{"formula": "La2Ir4CuSi3", "sg": "P-4m2", "case": "neutral Si vacancy (5-fold site), 30-atom cell, from the pure elements", "xc": "r²SCAN", "E_form [eV]": 3.73}
{"formula": "Mg3Y3CuZnGa", "sg": "P3, #143", "case": "point defect Vac_Y^{0}, 27-atom cell, from the pure elements", "xc": "PET-OMAD-S (machine-learned potential)", "E_form [eV]": 2.62}
{"formula": "Nb3Mo3CN5", "sg": "P3m1, #156", "case": "point defect Vac_Nb^{0} (site 3 of 3), 48-atom cell, from the pure elements", "xc": "PET-MAD-S 1.6 (machine-learned potential)", "E_form [eV]": 1.04}
{"formula": "BaSr2Mg", "sg": "C2/m", "case": "neutral Sr-on-Ba antisite, 32-atom cell, from the pure elements", "xc": "r²SCAN", "E_form [eV]": 0.07}
{"formula": "Zr2TaC2", "sg": "C2/c, #15", "case": "point defect Zr_i^{0}, 30-atom cell, from the pure elements", "xc": "SevenNet-0 (machine-learned potential)", "E_form [eV]": 3.65}
{"formula": "Pt4GaSn", "sg": "P4/mmm", "case": "neutral Pt-on-Sn antisite, 24-atom cell, from the pure elements", "xc": "GGA-PBEsol", "E_form [eV]": 2.47}
{"formula": "Rh2PtAl", "sg": "I-4m2, #119", "case": "point defect Al_Pt^{0}, 32-atom cell, from the pure elements", "xc": "rev-vdW-DF2", "remark": "doubtful: it includes the strain energy of another functional's geometry", "E_form [eV]": -0.87}
{"formula": "Pt3S2Se2Te2", "sg": "C2/m, #12", "case": "point defect Pt_i^{0}, 27-atom cell, from the pure elements", "xc": "TM", "remark": "doubtful: it includes the strain energy of another functional's geometry", "E_form [eV]": 1.51}
{"formula": "Pd4AuIn3", "sg": "P4/mmm, #123", "case": "point defect Au_In^{0} (site 2 of 3), 32-atom cell, from the pure elements", "xc": "LDA", "remark": "doubtful: it includes the strain energy of another functional's geometry", "E_form [eV]": 0.88}
{"formula": "Sc3Ru2IrAl3", "sg": "P-62m, #189", "case": "point defect Vac_Ru^{0}, 27-atom cell, from the pure elements", "xc": "HSE", "remark": "doubtful: it includes the strain energy of another functional's geometry", "E_form [eV]": 1.07}
{"formula": "Sc4ZrCu", "sg": "P4/mmm, #123", "case": "point defect Cu_i^{0}, 24-atom cell, from the pure elements", "xc": "HSE", "remark": "doubtful: it includes the strain energy of another functional's geometry", "E_form [eV]": 0.92}
{"formula": "Pb3Ti2SnO9", "sg": "Pmm2, #25", "case": "point defect Vac_Ti^{0}, 30-atom cell, from the pure elements", "xc": "HSE", "remark": "doubtful: it includes the strain energy of another functional's geometry", "E_form [eV]": 14.50}
{"formula": "ZnNbF6", "sg": "R-3, #148", "case": "point defect F_i^{0}, 32-atom cell, from the pure elements", "xc": "vdW-DF-C09", "remark": "doubtful: it includes the strain energy of another functional's geometry", "E_form [eV]": -4.23}
{"formula": "HfZrRuRh", "sg": "F-43m, #216", "case": "point defect Hf_Zr^{0}, 32-atom cell, from the pure elements", "xc": "r²SCAN", "E_form [eV]": -0.21}
{"formula": "Co4NiCu", "sg": "P-6", "case": "neutral Co-on-Ni antisite, 36-atom cell, from the pure elements", "xc": "MACE-MPA-0 (machine-learned potential)", "E_form [eV]": 0.03}
{"formula": "Mg2Sc3Hf", "sg": "P4/mmm, #123", "case": "point defect Vac_Hf^{0}, 24-atom cell, from the pure elements", "xc": "HSE", "remark": "doubtful: it includes the strain energy of another functional's geometry", "E_form [eV]": 2.78}
{"formula": "NbWMo2C2", "sg": "P21, #4", "case": "point defect H_i^{0}, 24-atom cell, from the pure elements", "xc": "r²SCAN", "E_form [eV]": 0.15}
{"formula": "RuWO5", "sg": "Amm2", "case": "neutral O vacancy (next to 2 Ru and 1 W), 28-atom cell, from the pure elements", "xc": "r²SCAN", "E_form [eV]": 3.29}
{"formula": "CoAl2F9", "sg": "P-3m1, #164", "case": "point defect Vac_F^{0} (next to 1 Al and 1 Co), 36-atom cell, from the pure elements", "xc": "GGA-PBEsol", "E_form [eV]": 2.41}
{"formula": "Na16Ba6N", "sg": "Im-3m, #229", "case": "point defect Ba_Na^{0} (6-fold site), 46-atom cell, from the pure elements", "xc": "r²SCAN-L", "remark": "doubtful: it includes the strain energy of another functional's geometry", "E_form [eV]": 0.37}
{"formula": "Ti4WAl2C3", "sg": "R3m, #160", "case": "point defect W_Al^{0} (next to 6 Al and 6 Ti), 40-atom cell, from the pure elements", "xc": "SevenNet-l3i5 (machine-learned potential)", "E_form [eV]": 1.84}
{"formula": "Mg14NbBi", "sg": "P-6m2, #187", "case": "point defect Vac_Mg^{0} (next to 1 Bi, 10 Mg and 1 Nb), 48-atom cell, from the pure elements", "xc": "PET-OMat-S (machine-learned potential)", "E_form [eV]": 0.99}
{"formula": "Ga6PSb5", "sg": "Pm, #6", "case": "point defect Vac_Sb^{0} (site 2 of 5), 24-atom cell, from the pure elements", "xc": "r²SCAN+D3(BJ)-ATM", "E_form [eV]": 2.89}
{"formula": "SrAuZnGa2", "sg": "I-4m2, #119", "case": "point defect Vac_Ga^{0}, 25-atom cell, from the pure elements", "xc": "GGA-PBEsol", "E_form [eV]": 1.18}
{"formula": "Al6P3AsSb2", "sg": "Pm, #6", "case": "point defect P_Al^{0} (site 5 of 6), 24-atom cell, from the pure elements", "xc": "HSE", "remark": "doubtful: it includes the strain energy of another functional's geometry", "E_form [eV]": 3.06}
{"formula": "IrPt", "sg": "P4/nmm, #129", "case": "point defect Vac_Pt^{0}, 32-atom cell, Pt-rich", "xc": "PET-OMat-S (machine-learned potential)", "E_form [eV]": 1.21}
{"formula": "MgCdSTe", "sg": "Pmm2", "case": "neutral Cd vacancy, 32-atom cell, from the pure elements", "xc": "PET-OMat-S (machine-learned potential)", "E_form [eV]": 2.41}
{"formula": "WMo2VTe8", "sg": "Pmm2, #25", "case": "point defect Va_Te^{0} (site 3 of 4), 24-atom cell, from the pure elements", "xc": "SevenNet-0 (machine-learned potential)", "remark": "doubtful: it includes the strain energy of another functional's geometry", "E_form [eV]": 1.36}
{"formula": "TaW3S7Se", "sg": "Cm, #8", "case": "point defect W_i^{0}, 24-atom cell, from the pure elements", "xc": "LDA", "remark": "doubtful: it includes the strain energy of another functional's geometry", "E_form [eV]": 1.27}
{"formula": "CdSb2", "sg": "I4122, #98", "case": "point defect Cd_i^{0}, 24-atom cell, Cd-rich", "xc": "r²SCAN", "E_form [eV]": 0.93}
{"formula": "PtNiCu2", "sg": "I-4m2, #119", "case": "point defect Vac_Cu^{0} (site 1 of 2), 32-atom cell, from the pure elements", "xc": "r²SCAN", "remark": "doubtful: the cells may be in different spin or electronic states, so their differences needn't come from the stated change", "E_form [eV]": 0.89}
{"formula": "TaFe4In", "sg": "F-43m", "case": "neutral In-on-Ta antisite, 24-atom cell, from the pure elements", "xc": "GGA-PBEsol", "E_form [eV]": 1.62}